Simulation summary

We ran r2SCAN on HSE06 geometries on Ti on Si's site next to interstitial N in 4H-SiC in P63mc (4H polytype, charge +2, spin 1/2, on the quasi-cubic site of Si, about Cs symmetry, nucleus: C with 1 N at 1.26 Å, 2 Si at 1.90 Å and 1 Ti at 2.79 Å, 1.26 Å from the atom with the most spin) (remark: in a test radical the isotropic part was over 25% off the all-electron value) and found that its ¹³C Fermi contact term a is -24.9 MHz and its ¹³C anisotropic hyperfine parameter b (A∥ = a + 2b) is 14.7 MHz.
We ran PBEsol on HSE06 geometries on Sb_C in diamond (C) (charge 0, spin 1/2, about C3v symmetry, nucleus: C with 4 C at 1.54 Å, 4.65 Å from the atom with the most spin, mean of 3 alike) (remark: the cell is far too small for this state) and found that its ¹³C Fermi contact term a is 35.7 MHz, its ¹³C anisotropic hyperfine parameter b (A∥ = a + 2b) is 0.18 MHz and its net spin within the atom's Voronoi cell is 0.006 electrons.